First-principles data

CuAg<sub>2</sub>Al<sub>3</sub>O<sub>6</sub> (space group C2/m) was studied in r²SCAN, where its electron effective mass equals 0.58 electron masses.
Sc<sub>2</sub>TiAl (space group Fm-3m) was studied in GGA-PBEsol, where its elastic constant C12 equals 70.30 GPa, its elastic constant C44 equals 66.88 GPa, its largest spin moment on one atom equals 1.602 μB and its Poisson's ratio (Hill average) equals 0.305.
NdFeSi3 (space group Fmm2) was studied in r2SCAN+SOC, where its magnetic moment equals 0.6 μB per atom.
HfTiBS (space group P-3m1) was studied in GGA-PBEsol (remark: without LO-TO splitting), where its highest zone-center phonon equals 607 cm⁻¹.
Within optB88-vdW, Y<sub>4</sub>AlGaN<sub>6</sub> (space group C2/m) (remark: doubtful: the cell and its end members may not have kept one structure) is found to have an energy of mixing from Y2AlN3 and Y2GaN3 in the Immm structure of -7.730 meV/atom.
Within GGA-PBEsol, ZnLaNi<sub>2</sub>As<sub>2</sub> (space group P-3m1) is found to have a bulk modulus of 120 GPa.
Within GGA-PBEsol, YPt<sub>2</sub>Al<sub>3</sub> (space group P6/mmm) (remark: without LO-TO splitting) is found to have a highest zone-center phonon of 472 cm⁻¹.
Na<sub>4</sub>Au<sub>2</sub>PSb (space group Amm2) was studied in evGW0@r2SCAN, where its theoretical band gap equals 0.7 eV.
Within SG4, Ag<sub>2</sub>HgGeTe<sub>4</sub> (space group I-4) (biaxial ε<sub>∥</sub> = +0.75%, (001) plane) is found to have a lowest optical phonon at the zone centre (negative if imaginary) of 18.64 cm⁻¹.
K2WO2F4 (space group C2/m) was studied in r²SCAN, where its mean electronic relative permittivity equals 2.512 and its long-wavelength refractive index (mean over directions) equals 1.585.
In<sub>3</sub>Ga<sub>5</sub>P<sub>2</sub>As<sub>6</sub> (space group R3m) (at 3 GPa) was studied in MACE-MPA-0 (machine-learned potential), where its volume equals 24 Å³ per atom.
Ba<sub>4</sub>Pt<sub>2</sub>ZnCuSb<sub>4</sub> (space group Imm2) (uniaxially strained by -3% along [001]) was studied in BEEF-vdW, where its volume equals 31 Å³ per atom.
CaZnPN (space group P4/nmm) was studied in MACE-MPA-0 (machine-learned potential), where its lowest optical phonon at the zone centre (negative if imaginary) equals 73.97 cm⁻¹.
Within GGA-PBEsol, SiSn (space group P63mc) (at 4 GPa) is found to have a lowest optical phonon at the zone centre (negative if imaginary) of 35.55 cm⁻¹.
Within GGA-PBEsol, HfPd<sub>3</sub> (space group Pm-3m) is found to have a density of states within about 0.4 eV of the Fermi level of 0.447 states/eV per atom and a highest zone-centre vibration of the computed cell of 217.2 cm⁻¹.
Within PET-OMAD-S (machine-learned potential), Cd<sub>2</sub>SnO<sub>4</sub> (space group C2/m) is found to have a shear modulus (Hill average) of 30.24 GPa, a Young's modulus (Hill average) of 80.85 GPa, an energy relative to the Pbam structure of 74.64 meV/atom, a Poisson's ratio (Hill average) of 0.337, a longitudinal speed of sound in a polycrystal of 4.127 km/s and a transverse speed of sound in a polycrystal of 2.047 km/s.